Calculated properties

nitrogen-containing SiO2 on the ±(0001) surfaces of 4H-SiC, Si atom (bonded to 2 N at 1.78 to 1.82 Å and 2 C at 1.92 to 1.95 Å; 2.5 Å from the defect's centre; 1.3 Å into the 4H-SiC from the interface at the C face (000-1) of 4H-SiC) at an O vacancy (charge 0; 0.6 Å into the amorphous SiO2 from the interface at the C face (000-1) of 4H-SiC) in a stack by HSE06 ΔSCF (remark: atoms' shifts narrowly missed their lab check; one small model of the interface; a lower structure may be missing; the frozen core made Si's shifts 12% too large in test molecules) => core-level Si 2p binding-energy shift (relative to the mean line inside the 4H-SiC without the defect) 1.30 eV
Si4O5N2/Si(001) interface, Si atom (bonded to 2 O at 1.63 Å and 2 N at 1.71 to 1.78 Å; bonded to the added O; 4.1 Å into the amorphous Si4O5N2 from the interface) at a Si dangling bond (backed by two N and one O) with added OH (charge 0; 4.2 Å into the amorphous Si4O5N2 from the interface) in a stack by r2SCAN ΔSCF on HSE06 geometries (remark: atoms' shifts narrowly missed their lab check; one small model of the interface; the frozen core made Si's shifts 12% too large in test molecules; includes this model's interface dipole) => core-level Si 2p binding-energy shift (relative to the mean line inside the Si without the defect) 3.57 eV
amorphous SiO2 capped with amorphous HfO2, Si atom (bonded to 4 O at 1.59 to 1.67 Å; 2.2 Å from the defect's centre; 1.0 Å into the amorphous SiO2 from the interface) at interstitial H (charge +1; 0.1 Å into the amorphous SiO2 from the interface) in a stack by HSE06 ΔSCF (remark: atoms' shifts narrowly missed their lab check; one small model of the interface; the frozen core made Si's shifts 12% too large in test molecules) => core-level Si 2p binding-energy shift (relative to the same atom without the defect) 1.05 eV
ZrO2/SiO2 on Si(001), Si atom (bonded to 2 O at 1.63 to 1.64 Å and 2 Si at 2.32 to 2.37 Å; 4.4 Å from the defect's centre; 0.5 Å into the Si from the Si/SiO2 interface at the channel's upper face) at interstitial H (charge +1; 1.0 Å into the amorphous SiO2 from the Si/SiO2 interface at the channel's upper face) in a stack by HSE06 ΔSCF (remark: atoms' shifts narrowly missed their lab check; one small model of the interface; the frozen core made Si's shifts 12% too large in test molecules) => core-level Si 2p binding-energy shift (relative to the mean line inside the Si without the defect) 1.94 eV
SiO2 on Si(001), Si atom (bonded to 1 O at 1.69 Å and 3 Si at 2.35 to 2.36 Å; 1.7 Å from the defect's centre; 0.7 Å into the Si from the interface) at a regular Si-Si bond with added F (charge -1; 0.3 Å into the amorphous SiO2 from the interface) in a stack by HSE06 ΔSCF (remark: atoms' shifts narrowly missed their lab check; one small model of the interface; the passivant doesn't stay bonded at the defect; the frozen core made Si's shifts 12% too large in test molecules) => core-level Si 2p binding-energy shift (relative to the mean line inside the Si without the defect) 0.58 eV
amorphous SiO2 capped with amorphous Al2O3, Si atom (bonded to 3 O at 1.63 to 1.67 Å and 1 Si at 2.37 Å; 1.4 Å from the defect's centre; 2.5 Å into the amorphous SiO2 from the interface) at an O vacancy (charge 0; 3.1 Å into the amorphous SiO2 from the interface) in a stack by r2SCAN ΔSCF on HSE06 geometries (remark: atoms' shifts narrowly missed their lab check; one small model of the interface; the frozen core made Si's shifts 12% too large in test molecules) => core-level Si 2p binding-energy shift (relative to the mean line inside the amorphous SiO2 without the defect) -0.58 eV
SiO2-covered Si3N4, Si atom (bonded to 2 O at 1.62 to 1.63 Å, 1 N at 1.72 Å and 1 Si at 2.43 Å; 1.2 Å from the defect's centre; 0.2 Å into the amorphous Si3N4 from the interface) at an O vacancy (charge 0; 0.3 Å into the amorphous Si3N4 from the interface) in a stack by HSE06 ΔSCF (remark: atoms' shifts narrowly missed their lab check; one small model of the interface; the frozen core made Si's shifts 12% too large in test molecules) => core-level Si 2p binding-energy shift (relative to the same atom without the defect) -0.74 eV
Si3N4 on the polar faces of Al0.25Ga0.75N, Si atom (bonded to 4 N at 1.71 to 1.78 Å; 3.4 Å from the defect's centre; 3.2 Å into the amorphous Si3N4 from the interface at the N face (000-1) of Al0.25Ga0.75N) at an N vacancy (charge +3; 4.0 Å into the amorphous Si3N4 from the interface at the N face (000-1) of Al0.25Ga0.75N) in a stack by HSE06 ΔSCF (remark: atoms' shifts narrowly missed their lab check; one small model of the interface; the frozen core made Si's shifts 12% too large in test molecules) => core-level Si 2p binding-energy shift (relative to the mean line inside the amorphous Si3N4 without the defect) 1.11 eV
4H-silicon carbide, Pt interstitial, 4H polytype, charge -2, atom: Si with 2 C at 1.83 to 1.87 Å, 1 Pt at 2.15 Å and 3 Si at 2.42 to 2.59 Å, 2.1 Å from the defect by PBEsol ΔSCF on r2SCAN geometries (remark: such values missed their lab check; the frozen core may make Si's shifts 10 to 20% too large) => core-level Si 2p binding-energy shift (relative to the same site in the perfect crystal) -2.14 eV, core-level Si 2p binding-energy shift (relative to the mean over Si's sites in the perfect crystal) -2.16 eV
film of SiO2 on (001) Si0.75Ge0.25 fully strained to Si, Si atom (bonded to 1 H at 1.70 Å, 3 Si at 2.32 to 2.33 Å and 1 Ge at 2.56 Å; bonded to the added H; 7.7 Å into the Si0.75Ge0.25 from the interface) at interstitial H (charge -1; 8.7 Å into the Si0.75Ge0.25 from the interface) in a stack by PBEsol ΔSCF on HSE06 geometries (remark: atoms' shifts narrowly missed their lab check; one small model of the interface; the alloy is an ordered stand-in; the frozen core made Si's shifts 12% too large in test molecules) => core-level Si 2p binding-energy shift (relative to the same atom without the defect) -0.45 eV, initial-state part of the Si 2p shift (relative to the same atom without the defect) -0.48 eV, final-state (screening) part of the Si 2p shift (relative to the same atom without the defect) 0.03 eV